Calculated properties

Task: estimate the DFT (r2SCAN) result for Pd2RhO4 (C2/m).
Answer: site-resolved magnetic moment (Rh) 0.38 μ_B

Q: What does DFT (r2SCAN) give for Fr2KAm2Si4O14 (Cmmm)?
A: The site-resolved magnetic moment (Am) is 4.25 μ_B.

Task: estimate the DFT (r2SCAN) result for Y3AmV4O16 (C222).
Answer: site-resolved magnetic moment (Am) 5.40 μ_B

Q: What does DFT (r2SCAN) give for Li4U3TiS8 (R-3m)?
A: The site-resolved magnetic moment (U) is 2.35 μ_B and the site-resolved magnetic moment (Ti) is 1.30 μ_B.